We ran r²SCAN on HfMg2Sc3 (space group P4/mmm) and found that its shear modulus is 35.4 GPa, its Young's modulus is 88.3 GPa, its Poisson ratio is 0.25, its density is 4.28 g/cm³, its hydrostatic bulk modulus is 58.2 GPa and its universal anisotropy index is 2.4.